| Formula | Space group | Case | measured | Method | Remark | Valence band maximum below the vacuum level [eV] |
|---|---|---|---|---|---|---|
| yttrium fluoroselenide (YSeF) | P63/mmc, no. 194 | (10-10)-oriented surface, 10.5 Å film | - | vdW-DF-cx | - | 6.16 |
| Au2ZnAt4 | I-42m, no. 121 | (101)-oriented surface, 11.4 Å film | - | r2SCAN meta-GGA | - | 5.29 |
| CsSnSb | C2/m, no. 12 | (010)-oriented surface, 8.9 Å film | - | r2SCAN meta-GGA | - | 3.62 |
| MgCuP | P63mc, no. 186 | (11-20)-oriented surface, 11.8 Å film | - | r2SCAN meta-GGA | - | 3.83 |
| TlCdCrCl6 | P312, no. 149 | (11-20)-oriented surface, 13.0 Å film | - | r2SCAN+rVV10 | - | 7.16 |
| K2HOBr | P21/m, no. 11 | (010)-oriented surface, 4.2 Å film | - | HISS | - | 6.75 |
| K2SrZn2S4 | C2/m, no. 12 | (010)-oriented surface, 6.0 Å film | - | PBEsol+D3(BJ) | - | 2.56 |
| silver(I) chloride (AgCl) | R3m, no. 160 | (11-20)-oriented surface, 10.4 Å film | AgCl (Fm-3m): ionisation energy = 7.55 eV (UPS) | HSE06 hybrid DFT | - | 7.31 |
| In3BAs2Sb2 | Cm, no. 8 | (010)-oriented surface, 8.4 Å film | - | DFT (PBEsol) | - | 4.74 |
| rhenium ditelluride (ReTe2) | - | Vac(Te)^0 center (site 2 of 4) in a sheet, 36-atom cell | - | r2SCAN meta-GGA | doubtful | 4.57 |
| SrAuP | I41md, no. 109 | (100)-oriented surface, 4.3 Å film | - | SG4 | - | 1.95 |
| Ba2SiO4 | P21/m | (010) surface, 5.7 Å film | - | DFT (PBEsol) | - | 4.47 |
| SrMgZn2F8 | Cmmm, no. 65 | (010)-oriented surface, 3.5 Å film | - | DFT (PBEsol) | - | 6.69 |
| ordered Cd0.8Hg0.2Se0.2Te0.8 | Cm, no. 8 | (010)-oriented surface, 4.5 Å film | - | HISS | - | 6.06 |
| lanthanum yttrium oxide (LaYO3) | P6/mmm, no. 191 | (10-11)-oriented surface, 12.1 Å film | - | r2SCAN meta-GGA | - | 4.09 |
| lithium metaplumbate (Li2PbO3) | - | (010)-oriented film, about 14 Å thick, with Sn for the outermost Pb | - | HSE06 hybrid DFT | - | 6.85 |